DFT results

At the optB88-vdW//r²SCAN+rVV10 level, the reaction Si-H* + PCl3 → Si-PCl2* + HCl on Si(110), with one H on each top Si atom (1.25 nm² cell) (remark: r2SCAN+rVV10 missed its lab check on barriers) shows a transition-state energy relative to the adsorbed state of 1.86 eV and a transition-state energy relative to the separated reactants of 1.46 eV.

According to r²SCAN+rVV10, the reaction SiMe(NMe2)3 → C7H20N3Si* + H* (by C-H scission; SiMe(NMe2)3 = tris(dimethylamino)(methyl)silane) on clean Cu(111) surface (0.88 nm² of surface per supercell) (remark: this method missed its lab check on barriers) has a transition-state energy relative to the adsorbed state of 0.91 eV and a transition-state energy relative to the separated reactants of -0.10 eV.

According to ωB97M-V//r²SCAN+rVV10, the reaction C2H5O* + H2 → C2H6O + H* at a full inhibitor layer of iodoethane (bound by EtI + H* → C2H5* + HI; 4.5 per nm²) on amorphous Al2O3 with 7.2 OH per nm² (1.11 nm² cell) (remark: r2SCAN+rVV10 missed its lab check on layers' densities and losses; a lower path may exist; one patch of a glass that a learned potential made; the slab has a lower form) has a transition-state energy relative to the adsorbed state of 1.85 eV and a transition-state energy relative to the separated reactants of 1.70 eV.

According to RPBE//r²SCAN+rVV10, the etch step (*O)3Si(OH) + COF2(g) → (*O)3SiF + COF(OH)(g) (COF2 replacing OH) on α-cristobalite SiO2(101) with 4.9 single silanols per nm² (1.63 nm² cell) (remark: r2SCAN+rVV10 missed its lab check on barriers) has an intrinsic barrier from the adsorbed state of 1.44 eV, a transition-state energy relative to the separated reactants of 1.42 eV and a reverse barrier height referenced to the adsorbed products of 2.38 eV.

According to RPBE//r²SCAN+rVV10, the reaction Hf(OtBu)4 → Hf(OtBu)3* + OtBu* (Hf(OtBu)4 = tetrakis(tert-butoxo)hafnium) on clean Mo(110) surface (1.54 nm² of surface per supercell) (remark: r2SCAN+rVV10 missed its lab check on barriers) has a transition-state energy relative to the adsorbed state of 0.15 eV and a transition-state energy relative to the separated reactants of 1.89 eV.

According to rev-vdW-DF2//r²SCAN+rVV10, the reaction PhPO3H2 → C6H6O3P* + H* (by O-H scission; PhPO3H2 = phenylphosphonic acid) on clean W(110) surface (1.13 nm² of surface per supercell) (remark: r2SCAN+rVV10 missed its lab check on barriers) has a transition-state energy relative to the adsorbed state of 0.10 eV and a transition-state energy relative to the separated reactants of -3.76 eV.

According to HSE06-D3(BJ)//r²SCAN+rVV10, the etch step (*Ge)2GeCl2 → the surface without it + GeCl2(g) (GeCl2 leaving; once the site has reacted with 1 HCl) on Ge(111), with one Cl on each top Ge atom (1.25 nm² cell) (remark: r2SCAN+rVV10 missed its lab check on barriers; includes the strain of a crowded layer; its electronic state is in doubt) has an activation energy of 1.17 eV, a reverse barrier height referenced to the adsorbed products of 0.26 eV and an overall activation energy with desorption included, taken as the largest climb from any state to a later one of 1.58 eV.

According to rev-vdW-DF2//r²SCAN+rVV10, the reaction C4H12NOSi* + H* → C4H13NOSi at a full inhibitor layer of bis(dimethylamino)dimethylsilane (bound by SiMe2(NMe2)2 + H* → SiC4H12N* + C2H7N; 2.3 per nm²) on hydroxylated m-ZrO2(-111), bridging OH coverage 4.5 nm⁻² (1.33 nm² of surface per supercell) (remark: r2SCAN+rVV10 missed its lab check on layers' densities and losses) has an activation barrier of 0.65 eV, a ΔE_rxn to the adsorbed products of 0.65 eV, a reaction energy including product desorption of 2.16 eV and an E_des of the gaseous product of 1.51 eV.

At the r²SCAN+rVV10 level, the reaction Cl* + H* → HCl(g) (recombinative desorption) with one atom from each of two neighbouring top atoms that aren't dimerised (GeH-Cl and GeH-H) on otherwise H-covered Si(001)-2×1, with its top three layers of Ge (slab model with a 2.36 nm² lateral cell) (remark: this method missed its lab check on barriers; a lower path may exist) shows an activation energy of 1.91 eV and an E_b,rev referenced to the adsorbed products of 1.56 eV.

According to HSE06-D3(BJ)//r²SCAN+rVV10, the reaction SiCl3CH3(g) → SiCl2CH3* + Cl* (dissociative adsorption) at two neighbouring atoms of a step's edge (bare Si and bare Si) on otherwise hydrogen-terminated 4H-SiC(000-1) surface with steps one bilayer high (slab model with a 2.62 nm² lateral cell) (remark: r2SCAN+rVV10 missed its lab check on barriers; a barrierless path may exist; a higher saddle may lie on the way; a spin crossing wasn't calculated; a structure isn't fully relaxed) has a forward reaction barrier from the adsorbed state of 0.34 eV and an energetic span δE, max(E_j − E_i) with state j after state i of 0.34 eV.

According to HSE06-D3(BJ)//r²SCAN+rVV10, the reaction Al(CH3)3(g) → Al(CH3)2* + CH3* (dissociative adsorption; Al(CH3)2 goes to the N rest atom and CH3 to the Ga adatom) at an adatom and the nearest rest atom (bare Ga and bare N) on clean Ga-adatom GaN(000-1)-(2×2) surface (slab model with a 1.05 nm² lateral cell) (remark: r2SCAN+rVV10 missed its lab check on barriers; a barrierless path may exist) has a forward reaction barrier from the adsorbed state of 0.01 eV, a transition-state energy relative to the separated reactants of -3.16 eV and an energy barrier of the reverse step of 1.04 eV.

At the ωB97M-V//r²SCAN+rVV10 level, the reaction O-H* + Hf(NMe2)4 → O-Hf(NMe2)3* + HNMe2 (first ligand exchange) on hydroxylated hexagonal La2O3(0001), with 10.0 OH per nm² (1.20 nm² cell) (remark: r2SCAN+rVV10 missed its lab check on barriers) shows a forward reaction barrier from the adsorbed state of 0.45 eV, a transition-state energy relative to the separated reactants of -1.70 eV, an E_b,rev referenced to the adsorbed products of 0.38 eV and an overall reaction barrier, maximum energy rise from any state to a subsequent state, including product desorption of 0.74 eV.

According to r²SCAN+rVV10, the reaction aniline → NHPh* + H* (by N-H scission) on clean Ir(111) surface (1.02 nm² of surface per supercell) (remark: this method missed its lab check on barriers) has a transition-state energy relative to the adsorbed state of 1.06 eV and a transition-state energy relative to the separated reactants of -1.86 eV.

According to HSE06-D3(BJ)//r²SCAN+rVV10, the reaction MoOF4 → MoOF3* + F* on amorphous TiO2 surface with an OH density of 4.1 nm⁻² (1.46 nm² of surface per supercell) (remark: r2SCAN+rVV10 missed its lab check on barriers; a lower path may exist; one patch of a glass that a learned potential made) has a transition-state energy relative to the adsorbed state of 0.60 eV and a transition-state energy relative to the separated reactants of -0.78 eV.

At the HSE06-D3(BJ)//r²SCAN+rVV10 level, the etch step (*N)SiF3 + HCl(g) → *NH + SiClF3(g) (HCl breaking the last Si-N back bond; once the site has reacted with 2 HF) on amorphous Si3N4 with NH2 and NH surface densities of 4.3 and 4.3 nm⁻² (initial d(Si-F) = 1.58, 1.58, 1.58 Å and d(Si-N) = 1.67 Å at the reacting Si, 1.67 Å bond broken, cell area 1.16 nm²) (remark: r2SCAN+rVV10 missed its lab check on barriers; its edge-sharing tetrahedra may be unusually reactive; one patch of a glass that a learned potential made; one site of one small amorphous model; the surface is metastable, as it has a lower form) shows a ΔE‡ relative to the adsorbed reactants of 0.66 eV, a transition-state energy relative to the separated reactants of 0.38 eV, a reverse activation barrier with respect to the adsorbed final state of 0.26 eV and an effective barrier (largest energy rise from an earlier to a later state along the pathway, including desorption) of 0.80 eV.

According to optB88-vdW//r²SCAN+rVV10, the reaction O-H* + PCl3 → O-PCl2* + HCl on amorphous HfO2 surface with an OH density of 6.7 nm⁻² (1.19 nm² of surface per supercell) (remark: r2SCAN+rVV10 missed its lab check on barriers; one patch of a glass that a learned potential made; other bonds change too) has a transition-state energy relative to the adsorbed state of 0.55 eV and a transition-state energy relative to the separated reactants of -0.32 eV.

According to HSE06-D3(BJ)//r²SCAN+rVV10, the ligand transfer F* + GeCl4 → Cl* + GeFCl3, which hands Cl to a top Ga atom (originally bonded to 3 F and 2 O) on F-terminated β-Ga2O3(010) (11.6 F/nm²) (periodic surface cell, 1.37 nm² in area) (remark: r2SCAN+rVV10 missed its lab check on barriers; the surface is metastable, as it has a lower form) has an intrinsic barrier from the adsorbed state of 0.49 eV, a transition-state energy relative to the separated reactants of -0.30 eV and a reverse barrier height referenced to the adsorbed products of 0.29 eV.

At the r²SCAN+rVV10 level, the etch step CH2F2(g) → CH2F (on 1 O and 1 Sr) + F (on 2 Sr) (CH2F2 breaking its C-F bond) on bare tetragonal SrTiO3(001), SrO-ended (1.21 nm² cell) (remark: not checked against measurements) shows an intrinsic barrier from the adsorbed state of 1.87 eV, a transition-state energy relative to the separated reactants of 1.32 eV and an E_b,rev of 3.69 eV.

According to r²SCAN+rVV10, the reaction Si-O + NH3 → Si-NH2 + H-O of one molecule with one Si-O bond in amorphous phase of Al2SiO5 (at a 1.66 Å scissile bond chosen as representative, where the attacked silicon has 4 O ligands and the leaving oxygen binds 1 Si and 2 Al at 106° and 116° to the bond) (remark: barely checked against measurements; a learned potential made the glass; other bonds change too; probably about 0.2 eV too low, to judge by coupled cluster on molecules; the search is unsure in glasses with a metal; includes the molecule's move from another atom, where it may react more easily; the attacked bond doesn't fully break) has an E_act with respect to the molecule's most favorable state next to the bond of 2.75 eV.

According to rev-vdW-DF2//r²SCAN+rVV10, the etch step *RuO3 + *O → RuO4(g) (the Ru is an adatom, and takes O from the terrace) on (0001) surface of ruthenium carrying 8.9 O per nm² on the terrace (periodic surface cell, 1.01 nm² in area) (remark: not checked against measurements; a higher saddle may lie on the way; a lower path may exist) has an activation energy of 1.10 eV, a reverse barrier height referenced to the adsorbed products of 0.03 eV and an overall activation energy with desorption included, taken as the largest climb from any state to a later one of 3.82 eV.

According to optB88-vdW//r²SCAN+rVV10, the reaction [C6H13S]* + Ru(tmm)(CO)3 → [C6H13S]Ru(tmm)(CO)2* + CO (Ru(tmm)(CO)3 = tricarbonyl(trimethylenemethane)ruthenium) at a full inhibitor layer of hexanethiol (bound by HexSH → C6H13S* + ½ H2; 5.6 per nm²) on bare TiN(100) (1.78 nm² cell) (remark: not checked against measurements; from a constrained structure, not a true saddle; its electronic state is in doubt) has a transition-state energy relative to the adsorbed state of 6.88 eV.

According to r²SCAN on r²SCAN+rVV10 geometries, the reaction Si-O + H2O → Si-OH + H-O of one molecule with one Si-O bond in amorphous Si2N2O (at one 1.64 Å bond picked as typical, with the attacked Si bonded to 1 O and 3 N, and the leaving O to 2 Si at an angle of 114° to the bond) (remark: barely checked against measurements; a learned potential made the glass; other bonds change too; probably about 0.2 eV too low, to judge by coupled cluster on molecules; includes the molecule's move from another atom, where it may react more easily; the attacked bond doesn't fully break) has an E_act with respect to the molecule's most favorable state next to the bond of 2.13 eV.